Computed values

With transition-state theory on optB88-vdW//r2SCAN+rVV10 (no better than guessing on published processes), we obtain for the initial uptake of MoO2Cl2 with no inhibitor on Si0.5Ge0.5(100), with OH on each dimer's Si and H on its Ge, on alternate sides of the row versus amorphous HfO2 with 6.7 OH per nm² (precursor at 10 Pa) (remark: r2SCAN+rVV10 missed its lab check on sticking probabilities; first steps on ideal surfaces, not a film's selectivity; one patch of a glass that a learned potential made; this approach missed its lab check on selectivity; uptake on hydroxylated SiGe may be too low) a log10(r(hydroxylated SiGe)/r(HfO2)) at 250 °C of -1.8, a log10(r(hydroxylated SiGe)/r(HfO2)) at 400 °C of -2.5 and a log10(r(hydroxylated SiGe)/r(HfO2)) at 550 °C of -2.8.